Relaxed structures from a DFT study of the reaction O-Ni(acac)* + NH3 → O-Ni(NH2)* + Hacac (co-reactant's ligand exchange; following O-H* + Ni(acac)2 → O-Ni(acac)* + Hacac; the grafted Ni is bonded to one O and one OH of the surface) on α-cristobalite SiO2(101) with 4.9 single silanols per nm²

They can include metastable forms and reference structures, such as a clean host or a free molecule. Learned potentials proposed many of the starting structures, and made any amorphous part.

A slab (C5H25NNiO66Si32), relaxed in r2SCAN+rVV10 with the first 40 atoms held:
130
Lattice="12.8567 0 0 -2.0524 12.6918 0 0 0 27.5" pbc="T T F"
H 7.08 2.814 6
H 3.353 5.987 6
H -0.375 9.16 6
H 8.755 12.333 6
H 1.73 0.184 6.474
H 10.859 3.357 6.474
H 7.132 6.53 6.474
H 3.405 9.703 6.474
O 5.86 1.102 7.332
O 2.133 4.275 7.332
O 11.262 7.448 7.332
O 7.535 10.621 7.332
Si 6.589 2.542 7.355
Si 2.862 5.715 7.355
Si -0.866 8.888 7.355
Si 8.264 12.061 7.355
Si 2.254 0.294 7.843
O 9.266 0.518 7.774
Si 11.383 3.467 7.843
O 5.539 3.691 7.774
Si 7.656 6.64 7.843
O 1.812 6.864 7.774
Si 3.929 9.813 7.843
O 10.942 10.037 7.774
O 0 2.816 7.898
O 9.129 5.989 7.898
O 5.402 9.162 7.898
O 1.675 12.335 7.898
Si 5.232 0.017 8.345
O 2.383 1.84 8.29
Si 1.505 3.19 8.345
O 11.512 5.013 8.29
Si 10.634 6.363 8.345
O 7.785 8.186 8.29
Si 6.907 9.536 8.345
O 4.058 11.358 8.29
O 7.806 2.577 8.414
O 4.078 5.75 8.414
O 0.351 8.923 8.414
O 9.48 12.096 8.414
Si 9.106 1.721 8.849
O 10.408 2.676 8.864
Si 5.376 4.891 8.859
O 6.681 5.844 8.865
Si 1.649 8.071 8.867
O 2.961 9.013 8.861
Si 10.775 11.237 8.854
O -0.776 12.189 8.865
O 5.3 0.63 9.829
O 1.538 3.814 9.832
O 10.66 6.999 9.825
O 6.929 10.166 9.827
O 10.518 10.677 10.347
O 8.912 1.158 10.35
O 5.173 4.337 10.367
O 1.446 7.584 10.399
Si 4.592 0.351 11.249
O 0.054 2.143 11.225
O 9.159 5.333 11.204
Si 9.966 6.738 11.248
O 5.478 8.482 11.243
O 1.751 11.636 11.195
Si 0.865 3.546 11.267
Si 6.251 9.907 11.26
O 3.578 1.586 11.506
O -0.134 4.77 11.601
O 8.953 7.947 11.583
O 5.228 11.112 11.587
Si 9.369 1.375 11.887
Si 5.606 4.518 11.919
Si 11.03 10.853 11.875
Si 1.872 7.792 11.956
O -0.357 10.238 12.02
O 10.835 0.766 12.15
O 7.095 3.948 12.17
O 3.347 7.176 12.189
O 9.474 2.94 12.278
O 5.673 6.077 12.343
O -1.719 12.415 12.288
O 5.735 0.379 12.403
Si 12.388 1.116 12.374
O 2.01 3.512 12.41
Si 8.645 4.32 12.368
O 11.113 6.716 12.388
Si 4.904 7.495 12.405
O 7.409 9.937 12.389
Si 1.139 10.734 12.427
O 1.966 9.325 12.45
Si 3.34 2.633 12.715
Si -0.398 5.887 12.742
Si 8.722 9.062 12.736
Si 5.029 12.239 12.733
O 8.311 0.59 12.819
O 4.581 3.669 12.846
O 9.995 10.051 12.84
O 0.828 6.929 12.856
O 1.261 11.667 13.721
O -0.235 1.826 13.829
O 8.894 5.044 13.814
O 5.149 8.231 13.846
H 3.085 0.775 13.887
O 3.078 1.75 14.063
H 9.806 5.005 14.133
O 8.371 8.302 14.139
H 0.659 1.739 14.185
H -0.439 4.212 14.224
O -0.729 5.13 14.153
H 8.623 7.371 14.195
H 6.066 8.24 14.155
H 4.801 10.545 14.171
O 4.892 11.508 14.186
H 11.422 8.174 14.4
O 0.109 9.89 15.153
H 3.497 12.269 15.257
H 4.391 0.747 15.425
C 11.428 8.154 15.487
Ni 1.351 11.166 15.499
H 11.567 7.134 15.847
H 10.456 8.511 15.836
N 2.651 12.533 15.769
C -0.357 9.061 16
H 2.869 12.604 16.757
C 0.042 8.985 17.339
O 1.563 10.795 17.267
C 0.971 9.849 17.899
H -0.408 8.227 17.964
C 1.359 9.732 19.342
H 2.432 9.545 19.414
H 0.821 8.931 19.843
H 1.161 10.676 19.851

A slab (C5H25NNiO66Si32), relaxed in r2SCAN+rVV10 with the first 40 atoms held:
130
Lattice="12.8567 0 0 -2.0524 12.6918 0 0 0 27.5" pbc="T T F"
H 7.08 2.814 6
H 3.353 5.987 6
H -0.375 9.16 6
H 8.755 12.333 6
H 1.73 0.184 6.474
H 10.859 3.357 6.474
H 7.132 6.53 6.474
H 3.405 9.703 6.474
O 5.86 1.102 7.332
O 2.133 4.275 7.332
O 11.262 7.448 7.332
O 7.535 10.621 7.332
Si 6.589 2.542 7.355
Si 2.862 5.715 7.355
Si -0.866 8.888 7.355
Si 8.264 12.061 7.355
Si 2.254 0.294 7.843
O 9.266 0.518 7.774
Si 11.383 3.467 7.843
O 5.539 3.691 7.774
Si 7.656 6.64 7.843
O 1.812 6.864 7.774
Si 3.929 9.813 7.843
O 10.942 10.037 7.774
O 0 2.816 7.898
O 9.129 5.989 7.898
O 5.402 9.162 7.898
O 1.675 12.335 7.898
Si 5.232 0.017 8.345
O 2.383 1.84 8.29
Si 1.505 3.19 8.345
O 11.512 5.013 8.29
Si 10.634 6.363 8.345
O 7.785 8.186 8.29
Si 6.907 9.536 8.345
O 4.058 11.358 8.29
O 7.806 2.577 8.414
O 4.078 5.75 8.414
O 0.351 8.923 8.414
O 9.48 12.096 8.414
Si 10.777 11.238 8.84
Si 9.107 1.72 8.855
O 10.408 2.678 8.862
Si 5.376 4.889 8.854
O 6.678 5.846 8.864
Si 1.652 8.069 8.862
O 2.957 9.018 8.861
O -0.778 12.192 8.868
O 5.279 0.659 9.815
O 1.522 3.827 9.83
O 10.669 7.008 9.821
O 6.894 10.172 9.832
O 5.181 4.287 10.341
O 10.535 10.636 10.32
O 8.953 1.154 10.361
O 1.466 7.547 10.382
Si 4.593 0.407 11.249
O 9.172 5.36 11.21
Si 9.975 6.764 11.248
O 1.757 11.685 11.217
O 0.067 2.183 11.268
Si 0.866 3.595 11.279
O 5.467 8.551 11.321
Si 6.248 9.971 11.298
O 3.563 1.626 11.524
O -0.135 4.813 11.627
O 8.965 7.98 11.572
O 5.259 11.191 11.656
Si 11.065 10.84 11.826
Si 9.401 1.389 11.901
Si 5.641 4.507 11.879
Si 1.919 7.773 11.928
O -0.326 10.227 12.034
O 7.125 3.925 12.137
O 10.869 0.778 12.201
O 5.735 6.079 12.216
O 3.379 7.135 12.183
O -1.684 12.407 12.211
O 9.525 2.963 12.251
O 5.737 0.462 12.384
Si 12.429 1.113 12.382
O 2.021 3.582 12.414
Si 8.666 4.324 12.358
O 11.12 6.773 12.392
Si 4.936 7.469 12.412
O 2.026 9.321 12.361
O 7.453 9.983 12.386
Si 1.192 10.718 12.406
Si 3.345 2.693 12.72
Si 8.748 9.09 12.729
O 8.338 0.64 12.846
O 4.604 3.705 12.834
Si -0.393 5.949 12.755
O 10.045 10.068 12.837
Si 5.016 12.326 12.803
O 0.852 6.968 12.852
O 8.893 5.038 13.811
O 1.3 11.545 13.77
O -0.102 1.692 13.876
O 5.19 8.032 13.914
H 3.29 0.937 14.095
H 0.842 1.83 14.059
O 3.005 1.87 14.089
H 6.112 8.197 14.148
H 9.798 4.99 14.151
O -0.749 5.25 14.187
H 8.685 7.417 14.213
O 8.445 8.35 14.151
O 4.851 11.701 14.274
H -0.282 4.441 14.416
H 3.996 11.325 14.546
H -1.084 12.025 14.504
H -1.453 10.438 14.641
N -0.963 11.207 15.096
Ni 0.871 10.8 15.402
O 2.658 10.495 15.682
H 4.974 9.278 15.856
H -1.423 11.368 15.987
C 4.644 9.816 16.743
C 3.154 9.916 16.714
H 5.081 10.814 16.686
O 0.284 10.086 16.969
H 4.992 9.309 17.639
C 2.398 9.395 17.766
C 1.015 9.497 17.839
H -0.375 8.091 18.607
H 2.92 8.898 18.57
C 0.259 8.897 18.984
H -0.401 9.646 19.425
H 0.923 8.499 19.747

A slab (C5H25NNiO66Si32), relaxed in r2SCAN+rVV10 with the first 40 atoms held:
130
Lattice="12.8567 0 0 -2.0524 12.6918 0 0 0 27.5" pbc="T T F"
H 7.08 2.814 6
H 3.353 5.987 6
H -0.375 9.16 6
H 8.755 12.333 6
H 1.73 0.184 6.474
H 10.859 3.357 6.474
H 7.132 6.53 6.474
H 3.405 9.703 6.474
O 5.86 1.102 7.332
O 2.133 4.275 7.332
O 11.262 7.448 7.332
O 7.535 10.621 7.332
Si 6.589 2.542 7.355
Si 2.862 5.715 7.355
Si -0.866 8.888 7.355
Si 8.264 12.061 7.355
Si 2.254 0.294 7.843
O 9.266 0.518 7.774
Si 11.383 3.467 7.843
O 5.539 3.691 7.774
Si 7.656 6.64 7.843
O 1.812 6.864 7.774
Si 3.929 9.813 7.843
O 10.942 10.037 7.774
O 0 2.816 7.898
O 9.129 5.989 7.898
O 5.402 9.162 7.898
O 1.675 12.335 7.898
Si 5.232 0.017 8.345
O 2.383 1.84 8.29
Si 1.505 3.19 8.345
O 11.512 5.013 8.29
Si 10.634 6.363 8.345
O 7.785 8.186 8.29
Si 6.907 9.536 8.345
O 4.058 11.358 8.29
O 7.806 2.577 8.414
O 4.078 5.75 8.414
O 0.351 8.923 8.414
O 9.48 12.096 8.414
Si 9.109 1.722 8.849
Si 1.644 8.066 8.849
O 10.408 2.679 8.863
Si 5.377 4.894 8.858
O 6.68 5.847 8.864
O 2.957 9.01 8.867
Si 10.777 11.237 8.851
O -0.775 12.191 8.863
O 5.26 0.62 9.844
O 1.544 3.847 9.814
O 10.663 7.008 9.822
O 6.947 10.136 9.841
O 1.39 7.493 10.338
O 10.544 10.666 10.339
O 8.946 1.16 10.356
O 5.192 4.349 10.372
O 0.112 2.153 11.207
O 9.164 5.372 11.219
Si 4.623 0.367 11.31
Si 0.882 3.575 11.251
Si 9.985 6.769 11.258
O 5.465 8.531 11.325
Si 6.296 9.923 11.295
O 1.788 11.65 11.31
O 3.623 1.596 11.636
O -0.151 4.77 11.59
O 8.987 7.983 11.608
O 5.313 11.169 11.589
Si 9.438 1.408 11.879
Si 5.644 4.548 11.916
Si 1.889 7.684 11.86
Si 11.085 10.86 11.855
O 3.353 7.018 12.017
O -0.315 10.204 11.997
O 10.902 0.796 12.15
O 9.532 2.978 12.242
O 7.123 3.95 12.169
O -1.639 12.426 12.234
O 5.727 6.108 12.341
O 2.033 9.223 12.308
O 5.805 0.393 12.426
Si 12.466 1.122 12.361
O 2.04 3.593 12.375
Si 8.673 4.337 12.368
O 11.138 6.738 12.393
Si 4.855 7.468 12.384
O 7.439 9.913 12.439
Si 1.195 10.628 12.443
Si -0.395 5.879 12.741
Si 5.116 12.277 12.747
O 8.379 0.655 12.838
Si 3.346 2.72 12.766
O 0.863 6.896 12.848
Si 8.794 9.086 12.784
O 10.036 10.116 12.839
O 4.614 3.73 12.86
O -0.127 1.816 13.815
O 8.899 5.026 13.832
O 4.829 8.125 13.88
O 1.257 11.247 13.897
H 0.79 1.762 14.13
H 9.815 5.038 14.144
H 5.42 8.862 14.069
O 5.057 11.44 14.141
O 2.956 2.037 14.183
O -0.722 5.138 14.158
H 8.579 7.401 14.23
O 8.613 8.364 14.223
H -0.41 4.23 14.251
H 3.477 1.27 14.501
H 6.016 2.394 14.671
H 2.995 8.759 14.699
H 1.348 8.836 14.784
H 5.192 11.93 14.962
N 2.207 9.136 15.233
Ni 2.388 11.032 15.319
O 4.66 0.191 15.368
C 5.747 2.257 15.722
H 4.796 2.772 15.865
C 5.591 0.796 16.004
H 2.254 8.746 16.169
H 6.512 2.71 16.347
O 3.473 10.695 16.765
C 6.466 0.167 16.9
C 4.298 11.517 17.279
H 7.213 0.776 17.389
H 5.804 10.153 17.902
C 5.192 10.946 18.337
H 5.841 11.7 18.776
H 4.582 10.49 19.119

A slab (C5H25NNiO66Si32), relaxed in r2SCAN+rVV10 with the first 40 atoms held:
130
Lattice="12.8567 0 0 -2.0524 12.6918 0 0 0 27.5" pbc="T T F"
H 7.08 2.814 6
H 3.353 5.987 6
H -0.375 9.16 6
H 8.755 12.333 6
H 1.73 0.184 6.474
H 10.859 3.357 6.474
H 7.132 6.53 6.474
H 3.405 9.703 6.474
O 5.86 1.102 7.332
O 2.133 4.275 7.332
O 11.262 7.448 7.332
O 7.535 10.621 7.332
Si 6.589 2.542 7.355
Si 2.862 5.715 7.355
Si -0.866 8.888 7.355
Si 8.264 12.061 7.355
Si 2.254 0.294 7.843
O 9.266 0.518 7.774
Si 11.383 3.467 7.843
O 5.539 3.691 7.774
Si 7.656 6.64 7.843
O 1.812 6.864 7.774
Si 3.929 9.813 7.843
O 10.942 10.037 7.774
O 0 2.816 7.898
O 9.129 5.989 7.898
O 5.402 9.162 7.898
O 1.675 12.335 7.898
Si 5.232 0.017 8.345
O 2.383 1.84 8.29
Si 1.505 3.19 8.345
O 11.512 5.013 8.29
Si 10.634 6.363 8.345
O 7.785 8.186 8.29
Si 6.907 9.536 8.345
O 4.058 11.358 8.29
O 7.806 2.577 8.414
O 4.078 5.75 8.414
O 0.351 8.923 8.414
O 9.48 12.096 8.414
Si 9.109 1.722 8.85
Si 1.644 8.066 8.848
O 10.408 2.679 8.863
Si 5.377 4.894 8.859
O 6.681 5.847 8.864
O 2.957 9.009 8.867
Si 10.778 11.237 8.85
O -0.775 12.191 8.863
O 5.261 0.616 9.846
O 1.545 3.846 9.814
O 10.663 7.007 9.823
O 6.953 10.135 9.841
O 1.384 7.493 10.336
O 10.545 10.665 10.338
O 8.945 1.16 10.356
O 5.19 4.357 10.376
O 0.113 2.149 11.205
O 9.173 5.365 11.223
Si 4.625 0.36 11.312
Si 0.883 3.571 11.251
Si 9.988 6.765 11.26
O 5.469 8.524 11.318
Si 6.302 9.915 11.293
O 1.79 11.643 11.312
O 3.626 1.589 11.64
O -0.151 4.764 11.594
O 8.987 7.976 11.612
O 5.314 11.157 11.585
Si 9.437 1.401 11.88
Si 5.641 4.551 11.921
Si 1.889 7.679 11.857
Si 11.086 10.858 11.853
O 3.354 7.013 12.001
O -0.315 10.198 11.995
O 10.903 0.792 12.147
O 7.122 3.953 12.168
O -1.636 12.424 12.231
O 9.526 2.97 12.251
O 2.034 9.217 12.309
O 5.808 0.382 12.427
Si 12.467 1.118 12.359
O 2.041 3.587 12.375
Si 8.672 4.333 12.371
O 5.722 6.108 12.361
O 11.144 6.737 12.392
Si 4.852 7.47 12.383
O 7.44 9.902 12.44
Si 1.195 10.621 12.443
Si -0.392 5.876 12.743
Si 5.119 12.263 12.744
O 8.383 0.639 12.839
Si 3.347 2.714 12.768
O 0.869 6.889 12.849
Si 8.799 9.082 12.786
O 10.034 10.118 12.835
O 4.614 3.725 12.862
O -0.128 1.812 13.813
O 8.893 5.023 13.836
O 4.82 8.142 13.872
O 1.253 11.239 13.898
H 5.313 8.957 14.025
H 0.788 1.758 14.13
H 9.809 5.049 14.146
O 5.058 11.414 14.133
O 2.958 2.032 14.186
O -0.719 5.139 14.162
H 8.541 7.406 14.235
O 8.646 8.364 14.23
H -0.411 4.23 14.256
H 3.477 1.262 14.498
H 6.047 2.363 14.655
H 2.965 8.739 14.697
H 1.322 8.831 14.802
H 5.193 11.894 14.96
N 2.189 9.127 15.24
Ni 2.382 11.02 15.319
O 4.665 0.176 15.359
C 5.766 2.236 15.704
H 4.818 2.759 15.834
C 5.598 0.778 15.995
H 2.244 8.739 16.176
H 6.529 2.688 16.333
O 3.455 10.683 16.769
C 6.463 0.149 16.9
C 4.281 11.503 17.287
H 7.21 0.755 17.392
H 5.8 10.163 17.926
C 5.158 10.933 18.36
H 5.778 11.692 18.83
H 4.538 10.446 19.115

A slab (C5H22NiO66Si32, net moment 2 μB), relaxed in r2SCAN+rVV10 with the first 40 atoms held:
126
Lattice="12.8567 0 0 -2.0524 12.6918 0 0 0 27.5" pbc="T T F"
H 7.08 2.814 6
H 3.353 5.987 6
H -0.375 9.16 6
H 8.755 12.333 6
H 1.73 0.184 6.474
H 10.859 3.357 6.474
H 7.132 6.53 6.474
H 3.405 9.703 6.474
O 5.86 1.102 7.332
O 2.133 4.275 7.332
O 11.262 7.448 7.332
O 7.535 10.621 7.332
Si 6.589 2.542 7.355
Si 2.862 5.715 7.355
Si -0.866 8.888 7.355
Si 8.264 12.061 7.355
Si 2.254 0.294 7.843
O 9.266 0.518 7.774
Si 11.383 3.467 7.843
O 5.539 3.691 7.774
Si 7.656 6.64 7.843
O 1.812 6.864 7.774
Si 3.929 9.813 7.843
O 10.942 10.037 7.774
O 0 2.816 7.898
O 9.129 5.989 7.898
O 5.402 9.162 7.898
O 1.675 12.335 7.898
Si 5.232 0.017 8.345
O 2.383 1.84 8.29
Si 1.505 3.19 8.345
O 11.512 5.013 8.29
Si 10.634 6.363 8.345
O 7.785 8.186 8.29
Si 6.907 9.536 8.345
O 4.058 11.358 8.29
O 7.806 2.577 8.414
O 4.078 5.75 8.414
O 0.351 8.923 8.414
O 9.48 12.096 8.414
Si 9.107 1.719 8.854
O 10.407 2.677 8.865
Si 5.379 4.895 8.853
O 6.681 5.85 8.863
Si 1.65 8.064 8.853
O 2.953 9.019 8.862
Si 10.779 11.237 8.854
O -0.777 12.194 8.863
O 5.212 0.649 9.832
O 1.52 3.839 9.819
O 10.648 7.006 9.824
O 6.949 10.187 9.817
O 1.463 7.47 10.343
O 10.576 10.657 10.347
O 8.929 1.147 10.359
O 5.209 4.339 10.361
O 5.433 8.558 11.209
Si 6.25 9.954 11.242
Si 4.54 0.455 11.289
O 0.056 2.195 11.25
Si 0.838 3.614 11.258
O 9.174 5.372 11.257
Si 9.97 6.785 11.264
O 1.688 11.75 11.332
O 5.245 11.182 11.545
O 3.584 1.71 11.63
O -0.184 4.827 11.573
O 8.955 7.999 11.588
Si 9.402 1.375 11.893
Si 5.66 4.587 11.897
Si 1.919 7.727 11.878
Si 11.066 10.87 11.88
O 3.393 7.115 12.149
O -0.339 10.234 12.121
O 10.868 0.778 12.176
O 7.119 3.966 12.2
O 2.043 9.292 12.207
O -1.673 12.443 12.229
O 9.488 2.942 12.258
O 5.79 6.159 12.251
O 5.753 0.481 12.376
Si 12.428 1.135 12.386
O 1.987 3.658 12.391
Si 8.676 4.329 12.397
O 11.124 6.804 12.398
Si 4.932 7.522 12.36
O 7.385 9.968 12.394
Si 1.196 10.661 12.458
Si -0.402 5.943 12.73
Si 8.723 9.118 12.738
Si 5.013 12.304 12.678
O 8.342 0.583 12.84
Si 3.324 2.831 12.779
O 0.866 6.938 12.826
O 9.983 10.12 12.831
O 4.591 3.843 12.85
O 5.177 8.244 13.809
O -0.167 1.794 13.852
O 8.937 4.989 13.866
O 1.424 11.216 13.922
O -0.754 5.206 14.143
H 6.082 8.177 14.145
O 4.68 11.501 14.095
H 0.744 1.743 14.177
O 2.992 2.18 14.218
H 9.86 4.977 14.16
O 8.367 8.389 14.154
H 5.027 10.599 14.171
H -0.328 4.36 14.32
H 8.772 7.532 14.324
H 3.712 1.678 14.663
H 6.348 3.066 15.014
Ni 2.814 11.617 15.047
O 5.003 0.823 15.362
C 6.029 2.83 16.033
C 5.863 1.348 16.16
H 5.064 3.322 16.178
H 6.753 3.227 16.739
O 3.695 11.142 16.668
C 6.607 0.626 17.089
C 4.434 11.938 17.327
H 7.3 1.179 17.708
H 5.945 10.608 17.999
C 5.228 11.309 18.434
H 5.763 12.04 19.034
H 4.559 10.726 19.068

A slab (C5H22NiO66Si32, net moment 2 μB), relaxed in r2SCAN+rVV10 with the first 40 atoms held:
126
Lattice="12.8567 0 0 -2.0524 12.6918 0 0 0 27.5" pbc="T T F"
H 7.08 2.814 6
H 3.353 5.987 6
H -0.375 9.16 6
H 8.755 12.333 6
H 1.73 0.184 6.474
H 10.859 3.357 6.474
H 7.132 6.53 6.474
H 3.405 9.703 6.474
O 5.86 1.102 7.332
O 2.133 4.275 7.332
O 11.262 7.448 7.332
O 7.535 10.621 7.332
Si 6.589 2.542 7.355
Si 2.862 5.715 7.355
Si -0.866 8.888 7.355
Si 8.264 12.061 7.355
Si 2.254 0.294 7.843
O 9.266 0.518 7.774
Si 11.383 3.467 7.843
O 5.539 3.691 7.774
Si 7.656 6.64 7.843
O 1.812 6.864 7.774
Si 3.929 9.813 7.843
O 10.942 10.037 7.774
O 0 2.816 7.898
O 9.129 5.989 7.898
O 5.402 9.162 7.898
O 1.675 12.335 7.898
Si 5.232 0.017 8.345
O 2.383 1.84 8.29
Si 1.505 3.19 8.345
O 11.512 5.013 8.29
Si 10.634 6.363 8.345
O 7.785 8.186 8.29
Si 6.907 9.536 8.345
O 4.058 11.358 8.29
O 7.806 2.577 8.414
O 4.078 5.75 8.414
O 0.351 8.923 8.414
O 9.48 12.096 8.414
Si 9.107 1.719 8.854
O 10.407 2.676 8.865
Si 5.379 4.895 8.853
O 6.681 5.85 8.863
Si 1.65 8.064 8.853
O 2.953 9.019 8.862
Si 10.779 11.237 8.855
O -0.777 12.195 8.863
O 5.212 0.65 9.831
O 1.519 3.838 9.819
O 10.647 7.006 9.824
O 6.951 10.188 9.817
O 1.462 7.471 10.343
O 10.577 10.657 10.347
O 8.927 1.147 10.359
O 5.209 4.341 10.362
O 0.052 2.196 11.25
O 5.434 8.557 11.205
Si 6.25 9.953 11.24
Si 4.539 0.454 11.288
Si 0.836 3.614 11.258
O 9.175 5.371 11.259
Si 9.969 6.784 11.265
O 1.685 11.751 11.328
O 5.244 11.181 11.541
O 3.585 1.711 11.629
O -0.185 4.829 11.571
O 8.954 7.998 11.588
Si 9.399 1.373 11.894
Si 5.658 4.589 11.899
Si 1.918 7.729 11.878
Si 11.066 10.871 11.881
O 3.392 7.117 12.148
O -0.339 10.236 12.125
O 10.865 0.777 12.176
O 7.117 3.968 12.202
O 2.042 9.293 12.207
O -1.674 12.444 12.229
O 9.484 2.94 12.261
O 5.788 6.161 12.255
O 5.751 0.477 12.376
Si 12.425 1.135 12.385
O 1.985 3.657 12.391
Si 8.674 4.328 12.399
O 11.123 6.804 12.398
Si 4.931 7.525 12.358
O 7.384 9.968 12.394
Si 1.196 10.664 12.459
Si -0.402 5.943 12.73
Si 8.721 9.118 12.738
Si 5.01 12.299 12.677
O 8.339 0.579 12.84
Si 3.323 2.831 12.778
O 0.866 6.939 12.826
O 9.982 10.121 12.83
O 4.587 3.845 12.851
O 5.176 8.254 13.805
O -0.171 1.795 13.852
O 8.935 4.987 13.869
O 1.429 11.222 13.921
O -0.753 5.205 14.143
H 6.081 8.184 14.143
O 4.679 11.489 14.09
H 0.74 1.741 14.178
O 2.99 2.18 14.217
H 9.858 4.975 14.163
O 8.364 8.391 14.154
H 5.017 10.582 14.154
H -0.328 4.359 14.317
H 8.772 7.536 14.327
H 3.71 1.674 14.657
H 6.449 3.048 15.027
Ni 2.821 11.618 15.048
O 5.01 0.825 15.351
C 6.036 2.833 16.017
H 5.063 3.327 16.06
C 5.861 1.354 16.156
O 3.691 11.149 16.677
H 6.695 3.246 16.776
C 6.59 0.638 17.102
C 4.414 11.951 17.346
H 7.272 1.195 17.728
H 5.764 10.501 18.116
C 5.167 11.334 18.488
H 5.81 12.048 18.997
H 4.451 10.919 19.201

A slab (H17NNiO64Si32), relaxed in r2SCAN+rVV10 with the first 40 atoms held:
115
Lattice="12.8567 0 0 -2.0524 12.6918 0 0 0 27.5" pbc="T T F"
H 7.08 2.814 6
H 3.353 5.987 6
H -0.375 9.16 6
H 8.755 12.333 6
H 1.73 0.184 6.474
H 10.859 3.357 6.474
H 7.132 6.53 6.474
H 3.405 9.703 6.474
O 5.86 1.102 7.332
O 2.133 4.275 7.332
O 11.262 7.448 7.332
O 7.535 10.621 7.332
Si 6.589 2.542 7.355
Si 2.862 5.715 7.355
Si -0.866 8.888 7.355
Si 8.264 12.061 7.355
Si 2.254 0.294 7.843
O 9.266 0.518 7.774
Si 11.383 3.467 7.843
O 5.539 3.691 7.774
Si 7.656 6.64 7.843
O 1.812 6.864 7.774
Si 3.929 9.813 7.843
O 10.942 10.037 7.774
O 0 2.816 7.898
O 9.129 5.989 7.898
O 5.402 9.162 7.898
O 1.675 12.335 7.898
Si 5.232 0.017 8.345
O 2.383 1.84 8.29
Si 1.505 3.19 8.345
O 11.512 5.013 8.29
Si 10.634 6.363 8.345
O 7.785 8.186 8.29
Si 6.907 9.536 8.345
O 4.058 11.358 8.29
O 7.806 2.577 8.414
O 4.078 5.75 8.414
O 0.351 8.923 8.414
O 9.48 12.096 8.414
Si 9.111 1.726 8.837
O 10.409 2.68 8.864
Si 5.375 4.895 8.865
O 6.682 5.843 8.862
Si 1.643 8.061 8.852
O 2.952 9.013 8.865
Si 10.776 11.238 8.85
O -0.774 12.19 8.862
O 1.539 3.831 9.822
O 10.64 7.014 9.821
O 6.969 10.125 9.844
O 5.306 0.586 9.871
O 8.941 1.148 10.333
O 1.379 7.47 10.329
O 10.527 10.684 10.342
O 5.171 4.366 10.38
O 0.066 2.153 11.199
O 9.133 5.402 11.234
O 1.688 11.604 11.159
Si 4.561 0.289 11.271
Si 0.865 3.562 11.256
Si 9.97 6.789 11.268
O 5.461 8.474 11.258
Si 6.296 9.852 11.277
O 3.626 1.545 11.626
O -0.157 4.756 11.606
O 8.987 8.016 11.626
O 5.329 11.133 11.556
Si 9.42 1.436 11.847
Si 5.619 4.557 11.932
Si 1.869 7.661 11.859
Si 11.026 10.888 11.868
O 3.344 7.04 12.012
O -0.392 10.201 12.045
O 7.1 3.946 12.144
O 10.858 0.79 12.161
O 9.514 2.998 12.199
O -1.663 12.452 12.243
O 1.966 9.219 12.256
Si 12.422 1.138 12.365
O 2.028 3.528 12.379
Si 8.641 4.352 12.37
O 5.696 6.105 12.389
O 11.136 6.744 12.381
Si 4.843 7.49 12.419
Si 1.137 10.611 12.355
O 5.665 0.149 12.524
O 7.391 9.887 12.463
Si 5.137 12.253 12.675
O 8.299 0.698 12.766
Si 3.348 2.674 12.761
Si -0.413 5.873 12.753
O 0.857 6.867 12.843
Si 8.773 9.1 12.817
O 4.596 3.695 12.851
O 9.966 10.182 12.853
O -0.197 1.845 13.815
O 8.838 4.992 13.847
O 4.959 8.239 13.832
O 1.338 11.362 13.762
Ni 3.113 11.331 14.078
H 3.19 0.967 14.204
H 0.704 1.796 14.164
O 3.008 1.917 14.161
O -0.768 5.143 14.162
H 9.744 5.103 14.165
O 5.027 11.548 14.187
H -0.467 4.235 14.281
O 8.706 8.423 14.277
H 4.191 8.752 14.285
H 5.481 10.699 14.308
H 8.179 7.627 14.393
N 3.153 9.779 15.037
H 2.198 9.434 15.108
H 3.425 10.002 15.996
